Computed values

As measured, unstrained PbFe0.5Nb0.5O3 (alloy, rhombohedral perovskite, R3) has an ordered moment of 0.8 μB (polycrystal, for Fe, 77 K, neutron diffraction). Within PBEsol, FeNbO6Pb2 (P4/mmm, no. 123) (+1.6% axial strain along [001] at fixed cross-section) is found to have a density of states within about 0.2 eV of the Fermi energy of 0.310 states/eV per atom, a spin polarization near the Fermi level of -43.03 %, a highest spin magnetic moment among all atomic sites of 3.245 μB, an elastic strain energy of 0.583 meV atom⁻¹ and a uniaxial stress (+ tensile, − compressive) of 1.507 GPa.

Within LDA, Hf2Zr2CN3 (R3m) is found to have a density of states within about 0.2 eV of the Fermi energy of 0.284 states/eV per atom.